Calculated properties

formula, symmetry, system, functional, remark, result
HfTiN₂, "P-6m2, No. 187", -, GGA-PBEsol, doubtful: it includes the strain energy of another functional's geometry, formation energy -2.05 eV per atom
Zn₄Se₃S, "P-43m, No. 215", -, DFT-LDA, -, ρ 5.268 g cm⁻³; average nearest-neighbor distance ⟨dNN⟩ 2.354 Å; length of lattice vector a 5.509 Å; average distance between S and its 4 nearest neighbours 2.322 Å; average distance between Se and its 4 nearest neighbours 2.408 Å
Sc3Al2N5, Immm, "(010) surface, 8.8 Å film", PET-MAD-S 1.6 (machine-learned potential), -, surface energy γ 1.28 J m⁻²
NiAgCu₂, "I-4m2, No. 119", -, r2SCAN+rVV10, doubtful: it includes the strain energy of another functional's geometry, formation energy 0.16 eV per atom
Ge3Si, R3m, "Sb substituting for Si, 1 in 7", vdW-DF-cx, doubtful: it includes the strain energy of another functional's geometry, ΔE_sub 0.75 eV
YInF₆, "C2, No. 5", -, GGA-PBEsol, -, length of lattice vector a 6.008 Å; b-axis length 6.008 Å; lattice constant c 8.455 Å; ρ 3.457 g cm⁻³; average nearest-neighbor distance ⟨dNN⟩ 2.098 Å; average distance between In and its 6 nearest neighbours 2.101 Å
gamma-NaAlO₂, -, -, r²SCAN, -, harmonic average of the effective mass of holes over crystal directions 2.456 m₀
Sc₅In₂N₇, "C2/m, No. 12", "oxygen at the nitrogen position (O_N) (next to 6 Sc), substituted fraction x = 1/14", GGA-PBE, -, calculated largest spacing between adjacent energy levels near the Fermi level 1.107 eV; calculated HOMO-LUMO energy gap ΔEHL 0.000 eV